## Cd3MnTe4 (space group R3m)
hybrid DFT (HSE06) results
net moment: 0.62 μB/atom

## CoNb8 (space group Fmmm), at p = 4 GPa
DFT (r2SCAN) results
net moment: 0.08 μB/atom

## LaPPbSe (space group R3m)
DFT (PBEsol) results
mean electron mass: 0.57 m_e

## AlNi4W (space group F-43m)
DFT (r2SCAN) results
remark: doubtful
energy of formation: -0.07 eV/atom

## C10H6Te2 (space group P-1)
rVV10 results
energy of formation: 0.11 eV/atom

## BrCsGeI2 (space group Pmmm)
PBEsol+D3(BJ) results
hole mass (harmonic mean over directions): 0.260 m_e

## CrNiW (space group Imma)
LDA (VWN) results
density of states within about 0.2 eV of the Fermi level: 1.129 states/eV per atom

## O6Pt2Sn (space group C2/m)
SevenNet-l3i5+D3(BJ) (machine-learned potential) results
volume: 12.7 Å³/atom

## AlCu2O4V (space group P-3m1)
PBEsol+SOC results
net moment: 0.23 μB/atom

## ordered Ti0.5Zr0.5O2 (space group C2/m), +3% uniaxial deformation along [001]
v2-sregTM results
remark: doubtful
mean electron mass: 3.54 m_e

## InO6V2 (space group C2/m), under biaxial strain of +0.75% in the (001) plane
DFT (r2SCAN) results
density of states within about 0.2 eV of the Fermi level: 0.258 states/eV per atom
spin polarisation near the Fermi level: 100 %
largest spin moment on one atom: 0.548 μB
energy relative to the unstrained cell: 1.166 meV/atom
mean in-plane stress, positive in tension: 2.306 GPa

## C6H13ClN2 (space group Cmc21), at p = 1 GPa
r²SCAN+D4 results
calculated smallest direct gap: 5.221 eV

## Ag2CuNi5Ru4 (space group Cm), ordered, space group Cm, 22% unlike pairs
r²SCAN+rVV10 results
density of states within about 0.4 eV of the Fermi level: 0.837 states/eV per atom
spin polarisation near the Fermi level: -28.26 %
largest spin moment on one atom: 1.710 μB

## Mo4VSTe9 (space group Cm)
r²SCAN+rVV10 results
mean distance from the V site to its first shell of neighbours: 2.209 Å

## Fe5CoRh2 (space group I4/mmm), -1.5% biaxial strain in the (001) plane
hybrid DFT (HSE06) results
volume: 12.6 Å³/atom

## Ag2CdGeSeTe3 (space group Cm)
MACE-MPA-0 (machine-learned potential) results
remark: without LO-TO splitting
top optical phonon: 201 cm-1